Calculated properties

VCu2(10-10) surface in P6/mmm, thickness t = 17.9 Å by r²SCAN => mean distance to the closest neighbouring atom 2.397 Å, separation of the film's two opposite outermost atomic planes 16.77 Å, minimum distance between any two atoms 2.395 Å
Ti4NbGa3(101) surface in I4/mcm, thickness t = 4.5 Å by GGA-PBEsol => mean distance to the closest neighbouring atom 2.586 Å, separation of the film's two opposite outermost atomic planes 3.017 Å, minimum distance between any two atoms 2.453 Å
Ta4GeSi(101) surface in P4/mcc, thickness t = 5.9 Å by r²SCAN => mean distance to the closest neighbouring atom 2.569 Å, separation of the film's two opposite outermost atomic planes 4.591 Å, minimum distance between any two atoms 2.479 Å
1T-TiS2 in P-3m1, two-dimensional (2D) nanosheet, 1L by r2SCAN+D3(BJ) => mean distance to the closest neighbouring atom 2.419 Å, distance between the outermost atomic planes 2.815 Å, a-axis length 3.408 Å
Nb2Si(101) surface in I4/mcm, thickness t = 9.8 Å by r²SCAN => mean distance to the closest neighbouring atom 2.594 Å, separation of the film's two opposite outermost atomic planes 8.142 Å, minimum distance between any two atoms 2.544 Å
La3Ag2Al4, (001) film, about 8 Å thick (on the ordered crystal's own axes), with In for the outermost Al by GGA-PBEsol => mean distance to the closest neighbouring atom 2.887 Å, distance between the outermost atomic planes 6.026 Å, separation between a replacement atom and the closest atom in the rest of the thin film 2.816 Å
HfNi6Si6(10-11) surface in P6/mmm, thickness t = 11.1 Å by r²SCAN => mean distance to the closest neighbouring atom 2.346 Å, separation of the film's two opposite outermost atomic planes 9.717 Å, minimum distance between any two atoms 2.274 Å
Co2GaGe(110) surface in Fm-3m, thickness t = 4.0 Å by GGA-PBEsol => mean distance to the closest neighbouring atom 2.460 Å, separation of the film's two opposite outermost atomic planes 2.422 Å, minimum distance between any two atoms 2.442 Å
Ti5Co4Al(110) surface in P4/mmm, thickness t = 8.1 Å by GGA-PBEsol => mean distance to the closest neighbouring atom 2.446 Å, separation of the film's two opposite outermost atomic planes 6.476 Å, minimum distance between any two atoms 2.299 Å
MgHg3SeTe3 in R3m, (11-20) surface, 4.5 Å film by r²SCAN => mean distance to the closest neighbouring atom 2.690 Å, separation of the film's two opposite outermost atomic planes 2.976 Å, minimum distance between any two atoms 2.590 Å
BaPbCl4(101) surface in P4/mmm, thickness t = 4.1 Å by HSE => mean distance to the closest neighbouring atom 3.068 Å, separation of the film's two opposite outermost atomic planes 2.251 Å, minimum distance between any two atoms 3.019 Å
Mg2Al2Se5 in P-3m1, two-dimensional (2D) nanosheet, 2 ML by HSE06+D3 => mean distance to the closest neighbouring atom 2.451 Å, distance between the outermost atomic planes 28.70 Å, average interlayer distance d 16.06 Å